Simulation summary

## Ta5N6 (space group P63/mcm), interstitial H, under 1 bar of H2, if no compound forms
r2SCAN+rVV10 on rescaled r2SCAN geometries results
remark: not checked against measurements; the real crystal is probably full of vacancies, unlike this ideal one
log₁₀ solubility of H (H/host atomic ratio) at 100 °C: -13.4
log₁₀ solubility of H (H/host atomic ratio) at 400 °C: -9.1
log₁₀ solubility of H (H/host atomic ratio) at 800 °C: -7.2

## elemental tantalum (space group P4₂/mnm, tetragonal), Hᵢ defect, P_H₂ = 1 bar, solid solution only, compounds not considered
RPBE on rescaled r2SCAN geometries results
remark: beyond the dilute limit, so only a formal value
log₁₀ solubility of H (H/host atomic ratio) at 100 °C: 1.2
log₁₀ solubility of H (H/host atomic ratio) at 400 °C: -1.1